Computed values

Calculations on Co6OF11 (space group No. 8) with r²SCAN+U yield a shear modulus μ of 31.0 GPa, a Young's modulus of 85.6 GPa, a Poisson's ratio of 0.38, a ρ of 4.65 g/cm3, a B of 118 GPa and a universal elastic anisotropy (AU) of 9.3.
With r²SCAN+rVV10, we obtain for Ca4BiNSe (space group No. 63) a Ca–N nearest-neighbor distance of 2.36 Å, a Ca–Bi nearest-neighbor distance of 3.11 Å and a Ca–Se nearest-neighbor distance of 3.15 Å.
Calculations on Na2PbMgO4 (space group No. 10) with r²SCAN shifted to the HSE06 gap yield a zero-frequency electronic refractive index of 1.92, an electronic contribution to the dielectric constant of 3.70, a refractive index n (λ = 589 nm) of 2.00, a birefringence Δn at long wavelengths of 0.154, a refractive-index anisotropy at 589 nm of 0.177 and a V-number of 14.
Calculations on Na2TlSbS4 (space group P-421c) with r²SCAN+rVV10 yield a mean Bader basin volume V_Bader of Na of 9.6 Å³, a mean Bader basin volume V_Bader of Tl of 29.0 Å³, a mean Bader basin volume V_Bader of Sb of 18.0 Å³ and a mean Bader basin volume V_Bader of S of 32.3 Å³.
Calculations on Mn2Fe3Ga3 (space group No. 47) with r²SCAN yield an ε1 at 633 nm of -0.66 and an imaginary part of the dielectric constant at a wavelength of 633 nm of 20.
Calculations on Sr2ZnAl4Si3 (space group No. 115) with r²SCAN yield a C_abs/V of a small sphere in water (400–700 nm) of 12 μm²/μm³ and a C_abs/V of a small sphere in water (700–1350 nm) of 4.6 μm²/μm³.
Calculations on Mo7Cr (space group No. 166) with r²SCAN yield a mean Bader basin volume V_Bader of Mo of 15.7 Å³ and a mean Bader basin volume V_Bader of Cr of 12.2 Å³.
With r²SCAN, we obtain for La3Zn8In3 (space group Immm) an imaginary dielectric function ε2 (interband only) at 3 eV of 10 and an imaginary dielectric function ε2 (interband only) at 5 eV of 7.7.
With r²SCAN, we obtain for La2NiSi2 (space group No. 12) a Ni–Si nearest-neighbor distance of 2.40 Å, a La–Ni nearest-neighbor distance of 2.99 Å and a La–Si nearest-neighbor distance of 3.00 Å.
Calculations on NiSbO4 (space group No. 109) with r²SCAN+U yield an average volume per atom of 10.6 Å³/atom.
With r²SCAN+rVV10, we obtain for Rb3Sc3NpS8 (space group No. 166) an absolute local spin moment on Np including SOC of 2.76 μB.
With r²SCAN+U+rVV10, we obtain for Fe(H2PO4)2·2H2O (space group P21/c) a mean Bader basin volume V_Bader of Fe of 9.7 Å³, a mean Bader basin volume V_Bader of H of 1.4 Å³, a mean Bader basin volume V_Bader of P of 2.8 Å³ and a mean Bader basin volume V_Bader of O of 16.1 Å³.